r2SCAN predicts that Sc6As5Se [C2/m, #12] has a density of 4.89 g/cm³, an energy above competing phases of -4 meV/atom, a cohesive energy of 5.09 eV/atom and a states at Fermi level of 0.19 per eV per atom.